Compound  Space group  System  Method  Remark  N vibrational energy ħω (lowest of three modes, frozen host lattice) [meV]  Intermediate ħω of the three localized N modes in a rigid host lattice [meV]  Energy of the highest of the three local vibrational modes of N in a frozen host lattice [meV]
cubic Pd  #225  N at an interstitial site, another low-energy configuration, N with 6 neighboring Pd, 1.96 Å from the closest Pd site of the perfect crystal  r²SCAN  run without spin, though r2SCAN would give the crystal moments  52  52  52